Simulation summary

Formula  Space group  Functional  Maximum thickness-shear electromechanical coupling coefficient k² [%]  Largest thin-film piezoelectric coefficient e_31,f [C m⁻²]  Maximum piezoelectric energy-harvesting figure of merit (FOM) [GPa]
BaGeO3  P212121  DFT-r2SCAN  0.3  0.17  0.3
tetragonal InCd₂CuS₄  I-42m  DFT-r2SCAN  2.7  0.31  1.0
Cu2CdSiSe4  Pmn21  DFT-r2SCAN  0.6  0.21  0.5
triclinic GaInZnSe₃S  P1  r2SCAN+rVV10 and r2SCAN  1.7  0.24  0.66